Calculated properties

1. Mg5O6Zn(110) surface (space group P-4m2, tetragonal), 7.9 Å thick film: GGA-PBEsol surface energy 1.0 J/m2
2. Y3Se2 (space group R-3c), (11-20) surface, 13.7 Å film: r²SCAN surface energy 0.9 J/m2
3. Mg3Rh2RuSn3(10-10) surface (space group P-62m, hexagonal), 13.0 Å thick film: r2SCAN+D3(BJ)-ATM surface energy 1.5 J/m2
4. AgCl2Cs(001) surface (space group Cmcm, orthorhombic), 11.1 Å thick film: revTPSS (remark: doubtful: it includes the strain energy of another functional's geometry) surface energy 0.1 J/m2
5. Pt2GaSi (space group P21/m), (001) surface, 12.5 Å film: PET-MAD-S 1.6 (machine-learned potential) surface energy 1.3 J/m2
6. CuRh2Sc4Zn(10-10) surface (space group R-3m, rhombohedral), 3.9 Å thick film: r²SCAN surface energy 1.5 J/m2
7. Ga2SSeTe(010) surface (space group Cm, monoclinic), 9.7 Å thick film: HSE surface energy 0.3 J/m2
8. wurtsalt N2ZnZr(11-20) surface (space group P3m1, trigonal), 6.5 Å thick film: PET-MAD-S 1.6 (machine-learned potential) surface energy 1.6 J/m2
9. Ba4PdCuZn2 (space group P-6m2), (11-20) surface, 11.2 Å film: GGA-PBEsol surface energy 0.6 J/m2
10. RuSn2(100) surface (space group I4/mcm, tetragonal), 9.5 Å thick film: r2SCAN+SOC surface energy 1.1 J/m2
11. C3HfNb2(10-10) surface (space group P-3m1, trigonal), 11.0 Å thick film: HSE (remark: doubtful: it includes the strain energy of another functional's geometry) surface energy 3.8 J/m2
12. Ca3InGa (space group Cmcm), (001) surface, 7.9 Å film: HSEsol (remark: doubtful: it includes the strain energy of another functional's geometry) surface energy 0.7 J/m2
13. CaGePt(100) surface (space group Imm2, orthorhombic), 6.5 Å thick film: PET-OMAD-S (machine-learned potential) surface energy 1.1 J/m2
14. BaGe2YZn2(11-20) surface (space group P-3m1, trigonal), 4.2 Å thick film: r2SCAN+SOC (remark: doubtful: it includes the strain energy of another functional's geometry) surface energy 1.0 J/m2
15. ZrRuRhGa (space group F-43m), (110) surface, 6.6 Å film: HSE (remark: doubtful: it includes the strain energy of another functional's geometry) surface energy 2.3 J/m2
16. Hg3Te5Zn2(11-20) surface (space group R3m, rhombohedral), 6.7 Å thick film: HISS (remark: doubtful: it includes the strain energy of another functional's geometry) surface energy 0.2 J/m2